When RaCaNi (No. 11) is calculated with r2SCAN+rVV10, the formation enthalpy is 0.06 eV/atom. We ran LDA on Hf₃Ni₄Ge₄ (No. 71) and found that its magnetic moment per atom is 0.00 μB/atom. We ran HSE06 on Y₄O₄S₃ (No. 38) and found that its minimum direct CB1–CB2 splitting near the CBM (HSE06, up to 5 eV) is 0.89 eV. When the (001) face of scheelite-type hafnium germanate is calculated with r2SCAN, the ionization energy is 7.88 eV.